Compound & Symmetry & System & Method & Remark & Result \\
\hline
beta-Si$_3$N$_4$ (0001) (clean surface) & - & C atom (in C10H29N5Ta; bonded to 3 H and N; C-N 1.51 Å; one of 2 alike) of reacted Ta(NMe2)5 (split into C8H23N4Ta (on N and Si), H (on N) and C2H6N (on Si)), coverage 0.67 per nm² & PBEsol ΔSCF on r²SCAN+rVV10 geometries & not checked against measurements; the surface is metastable, as it has a lower form; other products may be lower & C 1s BE shift, ref. C bonded to 3 H and N in gaseous Ta(NMe2)5 -0.30 eV \\
manganese at the coincidence-lattice interface of iridium (111) with the nitrogen-terminated (0001) face of WC-type TaN & - & one solute atom per 1.02 nm², matched at 16:13 surface cells, rotated by 13.9°, TaN strained by 2.7% and 2.7% & DFT (PBEsol) & not checked against measurements; an idealized interface, with no sites tried inside the TaN & segregation energy at the most stable site, relative to a substitutional site in bulk Ir (negative = favorable segregation) -0.86 eV \\
F in place of one Ru atom 4.4 Å below the Ru(10-11) surface & - & - & RPBE on rescaled rev-vdW-DF2 geometries & the same calculation in rev-vdW-DF2 missed its lab check on pure metals & substitution energy of F for Ru (F referenced to gas-phase HF minus ½ H$_2$, Ru to solid Ru) 4.68 eV \\
an O vacancy holding one H in amorphous In-Ti oxide (In:Ti = 5:1) & - & - & HSE06 hybrid DFT & a learned potential made the glass; not checked against measurements; leaves out levels buried in the valence band; some of its traps are shallow in r2SCAN, and may ionise in a larger cell & σ(occupied KS defect level) over sites, q = -1 0.23 eV \\
zinc blende GaAs & F$\bar{4}$3m, No. 216 & antisite Ga on the As sublattice paired with the H interstitial, net spin 0 μB at charge +1 and 1 μB at charge 0 & DD-r²SCAN & the spin is unsure; from an extrapolated curve; such values missed their lab check & Franck–Condon relaxation energy in charge state +1 after a vertical transition from charge state 0 0.14 eV; dimensionless Huang–Rhys coupling constant S for the defect relaxing in charge state +1 from its charge 0 geometry 12 \\
alpha-Al$_2$O$_3$ & R$\bar{3}$c, No. 167 & Si replacing Al paired with Si replacing Al, charge -2, C3 symmetry, local vibrational mode: the 2nd highest of 2 & r2SCAN meta-GGA & may lie within the host's longitudinal optical band & kinetic energy distribution (KED) fraction for the most strongly contributing of 3 O atoms located 1.64 Å from the defect Si 0.20; mode kinetic energy fraction on O at 1.64 Å from the defect Si atom (2nd highest value among 3 such neighbors) 0.20; proportion of the vibrational mode's kinetic energy carried by an O neighbour 1.64 Å away from the Si of the defect (3rd greatest share of 3 such neighbours) 0.19; mode kinetic energy fraction on the defect Si 0.17; fraction of the mode's kinetic energy on one Si atom 2.15 Å from the defect Si atom 0.05 \\
gaseous Cr(CO)4(OH2)⁺ & - & quartet, cation of: aquatetracarbonylchromium & ωB97X-D3(BJ) & a ground state's spin is unsure & ZPE correction 1.515 eV \\
SiO$_2$ & P3$_1$21, No. 152 & cleavage fracture on (10$\bar{1}$0) planes, α-quartz structure, a corrugated cut whose sides interlock by 1.15 Å, with O outermost on both sides & r²SCAN+rVV10 on r²SCAN geometries & not checked against measurements; the slab may have begun to change phase, so it may depend on the thickness; may depend on the slab's thickness & ideal work of separation to form two surfaces relaxed with (1×1) periodicity 3.47 J/m² \\
gas-phase protolysis MoH2(EtCp)2 + CH3OH → MoH2(CH3O)(EtCp) + EtCpH & - & EtCpH: 1-ethylcyclopentadiene & PBE0-D3(BJ)//ωB97X-D3(BJ) & the same calculation in ωB97M-V missed its lab check on activation energies; the saddle lies below the separated products; part of the path wasn't followed, so the barrier may be higher & 298 K activation enthalpy for the singlet channel measured from the separated-reactant asymptote 146.7 kJ mol⁻¹ \\
amorphous oxide of Ga and Zn in the atomic ratio 5:1 & - & O atom (bonded to 3 Ga; 2.94 Å from the defect) at an O vacancy (charge +2; the missing O was bonded to 3 Ga; nearest metals Ga at 2.1 Å, Ga at 2.6 Å, Ga at 2.7 Å, Ga at 2.9 Å and Ga at 3.8 Å) & r2SCAN meta-GGA & not checked against measurements; a learned potential made the glass; includes a lasting rearrangement of the glass; without the cell's charged background, about 0.2 eV higher per unit of positive charge; with the core hole its sign may differ & initial-state O 1s core-level binding energy shift relative to the O average in the defect-free film 1.28 eV; change in the atom's initial-state O 1s binding energy on introducing the defect 0.05 eV \\
InAlP2 & P-4m2 & Hf on Al's site & r²SCAN with HSE06 band edges + a polaron self-interaction correction & such peaks were too low in GaN; this method missed its lab check on levels & photoluminescence peak energy for radiative recombination of a valence-band hole with the defect in charge state 0 1.53 eV \\
amorphous InGaZnO$_4$ (a-InGaZnO$_4$) & - & O atom (bonded to 2 Ga and 1 Zn; 3.40 Å from the defect) at an O vacancy holding one H (charge -1; as H on metal; the missing O was bonded to 1 In and 2 Ga; nearest metals Ga at 1.7 Å, Ga at 1.8 Å, In at 2.4 Å, Zn at 2.8 Å and Zn at 3.2 Å) & HSE06 on r²SCAN geometries & such values missed their lab check; a learned potential made the glass; metals trap two of the electrons, and in HSE06 such forms are almost never as stable as charge +1 & oxygen-17 quadrupolar coupling C_Q 4.50 MHz \\